Computed values

## NaBeP (sodium beryllium phosphide) (space group P4/nmm, #129), (1 0 0) slab, film thickness 11.2 Å
vdW-DF3-opt1 results
specific surface energy: 0.70 J m⁻²

## TaNbMo2As8 (tantalum niobium molybdenum arsenide) (space group Pm, #6)
r2SCAN results
ρ_calc: 8.393 g/cm3
average distance from each atom to its closest neighbor: 2.579 angstrom
unit cell dimension a: 7.773 angstrom
lattice constant b: 3.377 angstrom
unit cell dimension c: 8.653 angstrom
angle β between the conventional lattice vectors a and c: 111.9 °

## Ca2CoPt3Si4 (calcium cobalt platinum silicide) (space group P-4m2, #115), neutral Ca_i, 30-atom simulation cell
SOGGA results
remark: doubtful
net magnetic moment of the simulation cell (spin only): 0.568 μ_B

## BaAu11Zn (space group C2/m)
PET-OMat-S (machine-learned potential) results
formation energy: -0.25 eV/atom

## intermetallic MgYSc4 (space group P4/mmm, #123), (1 0 1) slab, film thickness 9.6 Å
PBEsol results
work function φ: 3.21 eV

## EuFCl (space group P4/nmm), Br substituting for Cl, 1 in 8
PBEsol+U results
net magnetic moment of the simulation cell (spin only): 56 μ_B
max. atomic spin moment m_s: 6.746 μ_B

## Ag2Nb3Se6Te (space group Amm2, #38)
optB88-vdW results
density of electronic states g(E) within roughly 0.4 eV on either side of the Fermi level: 0.422 states/eV per atom

## CuTa2O6 (copper tantalum oxide) (space group Imm2, #44), (1 0 0) slab, film thickness 8.5 Å
PBEsol results
magnetic moment: 0.11 μ_B/atom

## intermetallic Ti2Ag (space group I4/mmm, #139), (1 0 0) slab, film thickness 7.3 Å
HSE06 results
remark: doubtful: it includes the strain energy of another functional's geometry
specific surface energy: 2.08 J m⁻²

## Y4SiPTe2 (space group P2/m, #10)
PBEsol results
density of electronic states g(E) within roughly 0.4 eV on either side of the Fermi level: 0.283 states/eV per atom

## PtTeCl2 (space group P21/m), Br substituting for Cl (1-fold site), 1 in 16
DD-RSH-CAM results
calculated largest spacing between adjacent energy levels near the Fermi level: 2.323 eV
calculated HOMO-LUMO energy gap ΔE_HL: 2.323 eV

## intermetallic YFePd6 (space group P4/mmm, #123)
r²SCAN+rVV10 results
density of electronic states g(E) within roughly 0.4 eV on either side of the Fermi level: 0.614 states/eV per atom
electron spin polarization in an energy window around E_F: -17.54 %
max. atomic spin moment m_s: 3.631 μ_B

## intermetallic TiTaAl4 (space group I-4m2, #119), Sn_Al (next to 8 Al and 4 Ti), 1 out of 16
r2SCAN results
density of electronic states g(E) within roughly 0.4 eV on either side of the Fermi level: 0.475 states/eV per atom

## Ba2IrRhSb2F2 (space group P-4m2)
PBEsol results
density of electronic states g(E) within roughly 0.4 eV on either side of the Fermi level: 0.505 states/eV per atom
mixing energy relative to BaRhSbF and BaIrSbF in the P4/nmm structure: -0.222 meV atom⁻¹

## Cd7HgS6Te2 (space group P3m1, #156), P_S (site 1 of 6), 1 out of 18
SevenNet-0+D3(BJ) (machine-learned potential) results
substitutional energy: 1.84 eV

## CoPSe (space group P21/c), (100) surface, 5.5 Å film
BEEF-vdW results
remark: doubtful: it includes the strain energy of another functional's geometry
specific surface energy: 0.53 J m⁻²